First-principles data

According to DFT-PBEsol, a (11-20) slab of Bi1 Li2 Nb1 O6 [R-3, rhombohedral] (thickness t = 5.2 Å) has a mean distance to the nearest neighbour of 1.938 Å, a distance between the film's outermost nuclei of 4.705 Å and a shortest distance between two atoms of 1.759 Å. At the revPBE+D3 level, a (10-10) slab of hexagonal ZnS (thickness t = 9.7 Å) shows an ionization potential of 5.86 eV. In experiments on ZnS (phase not stated), the ionisation energy is 7.5 eV.